DFT results

Crystal & Symmetry & Functional & Remark & Net magnetic moment [μB per atom] \\
\hline
PtSi₁₅O₃₂ & C2/m & PBEsol & - & 0.00 \\
TcSn15Ge31Si16O & P1 & HSEsol & the magnetic order is undecided & 0.05 \\
YPd2Al3 & P6/mmm & r²SCAN & - & 0.00 \\
(H₃O)₆Sn₂SbCl₁₈·24H₂O & P-1 & r2SCAN+rVV10 & the magnetic order is undecided & 0.01 \\
bixbyite thulium(III) oxide & - & r²SCAN & 4f moments left out & 0.00 \\
La₂YbAlBr₃ & P4/mmm & r2SCAN+rVV10 & - & 0.00 \\
Pb₂Ac₂O₇ & P2₁ & r2SCAN+rVV10 & - & 0.00 \\
SrCeO3 & Pnma & PBEsol & - & 0.00 \\
YbAl₂₆B₅₄ & P6/mmm & r²SCAN & - & 0.00 \\
Ti₄Ru₇As₆ & Im-3m & revTPSS & - & 0.00 \\
Ti₃Ag₂Al₄ & Cmmm & r²SCAN & the magnetic order is undecided & 0.11 \\
NaSrTeF & P4/nmm & r2SCAN+rVV10 & - & 0.00 \\
EuY₁₇Ga₅SiO₃₆ & Cm & r²SCAN & the magnetic order is undecided & 0.12 \\
KGaSe₂ & I-4m2 & r2SCAN+rVV10 & - & 0.00 \\
Heusler Ru₂NbAl & - & r²SCAN & - & 0.00 \\
NaGdAg₃Ir₃(SO₄)₈ & C2 & r²SCAN & the magnetic order is undecided & 0.15 \\
Sr2Ca3V3O13 & P1 & r2SCAN+rVV10 & - & 0.00 \\
Mg₁₃Ni₄VO₁₈ & C2 & r2SCAN+U & - & 0.00 \\
Nb₁₈Sb₁₁Te₃₁ & P3m1 & r2SCAN+rVV10 & - & 0.00 \\
Cs3W2Si2N8 & Pmm2 & r²SCAN & the magnetic order is undecided & 0.07 \\
MgTe₂O₅ & P4₂/nbc & r²SCAN & - & 0.00 \\
PdTi₃₅N₃₆ & P4/mmm & r²SCAN & - & 0.00 \\
Lu3C & P-3m1 & LDA & - & 0.00 \\
Hf2Ta6B6C5 & P-6m2 & r²SCAN & - & 0.00 \\